DFT (r2SCAN) run on interstitial O near the interface of SiO2 on Si0.5Ge0.5(001) strained to Si, 0.9 Å into the Si0.5Ge0.5 from interface 2, bonded to 2 Si at charge 0, bonded to 2 Si at charge -2 (remark: one site in one model; shallow levels aren't counted; the defect moves or rebonds away from this site) finished: stable charge state q for EF anywhere in the Si0.5Ge0.5 band gap = 0.00 e
DFT (r2SCAN) run on Ge on Si's site near the interface of pseudomorphic Si0.5Ge0.5 on Si(001), d = 3.4 Å into Si from interface 1, 4 bonded Si neighbours (remark: one site in one model; shallow levels aren't counted) finished: stable charge state q for EF anywhere in the Si0.5Ge0.5 band gap = 0.00 e